First-principles data

When TaSiC₂ [Pmm2] is calculated with PBEsol, the theoretical density is 8.450 g cm⁻³, the nearest-neighbor distance averaged over all atoms is 1.815 Å, the unit-cell parameter a is 2.585 Å, the b-axis lattice constant is 2.875 Å, the c is 6.163 Å and the Ta-site bond length averaged over the 2 nearest neighbours is 2.297 Å.